formula	symmetry	system	theory	remark	total energy with respect to the Cm configuration with 71% unlike-atom pairs [meV/atom]
AlGaInP3	Cm	Cm ordering, 57% unlike pairs	LDA	doubtful: it includes the strain energy of another functional's geometry	8.572